Computed values

With LDA, we obtain for a (101) film of Sn$_{2}$Co (approximately 8 Å thick, with Sc on the outermost Sn sites) a WF of 4.0 eV.
Calculations on the (110) Al$_{2}$RhRu surface (space group P4/mmm) (t$_{film}$ = 8.4 Å) with r2SCAN yield a WF of 4.7 eV.